Calculated properties

According to r²SCAN, Na2Mn2O3 (space group P43212) has an asymptotic Curie temperature of -826 K. According to r2SCAN+U+rVV10, Cs2MoI2Cl4 (space group I4/mmm) has an asymptotic Curie temperature of -18 K. At the r²SCAN level, Ba3FeO5 (space group Fmmm) shows an asymptotic Curie temperature of -8.3 K. According to r2SCAN+U+rVV10, FrNiBr3 (space group P63/mmc) has an asymptotic Curie temperature of -23 K.